Computed values

- Si2BAs (#122): r2SCAN+rVV10 G-modulus 96 GPa, Young's modulus E 225 GPa
- Sc8C3OS4 (#166), wavelength: 633, thickness: 10: PBEsol minimum ħω_p over polarizations 3.52 eV, median-to-maximum ratio of the plasma frequencies along the three principal axes 1, optical transmission window width above the lowest-energy plasmon 0.07 eV, reflectance (633 nm) 36 %, localized surface plasmon resonance quality factor −ε_1/ε_2 at 633 nm 0.00, lightness in CIE L*a*b* colour space 66
- FeSi-type ruthenium monosilicide (#198): r²SCAN proportion of the positive part of the thermal expansion coefficient α at 300 K cancelled by phonons with Grüneisen parameter γ < 0, from the r2SCAN functional 0.00 %, α_V/3 at 300 K (r2SCAN, full QHA) 5.7 10⁻⁶/K
- M-yttrium tantalate, temperature: 300: Boltzmann equation in the hybrid HSE06 average lattice thermal conductivity at 300 K from the Boltzmann transport equation (HSE06) 5.56 W m-1 K-1, HSE06 Boltzmann-transport lattice thermal conductivity κ_l along the poorest-conducting direction at 300 K 4.19 W m-1 K-1, lattice thermal conductivity anisotropy ratio κ_max/κ_min at 300 K (BTE, HSE06) 1.54, average phonon broadening relative to mode frequency at 300 K from the BTE with the HSE06 hybrid functional 2.21 %, relative coherence contribution to the lattice thermal conductivity at 300 K (BTE, HSE06) 7.28 %
- AcPtAl (Pnma): r²SCAN G-modulus 19 GPa, Young's modulus E 53 GPa
- Pd4Pt4Sn (#139): r2SCAN+rVV10 transport spin polarization (negative if minority spins dominate) 0.00 %, rms group velocity of electrons at the Fermi energy 4.12 10⁵ m/s, ħω_p (minimum over directions) 5.24 eV, ρλ product 7.9 10⁻¹⁶ Ω m², ρ_0λ along the optimal transport axis 6.7 10⁻¹⁶ Ω m², ρ_0λ along the worst transport axis 8.6 10⁻¹⁶ Ω m²
- (301)-oriented NaAu4In2 surface (#140): r²SCAN surface energy γ 0.7 J/m2
- NiAs-type barium oxide (#194): r²SCAN largest principal value of the r2SCAN BTE lattice thermal conductivity tensor at 300 K 4.99 W m-1 K-1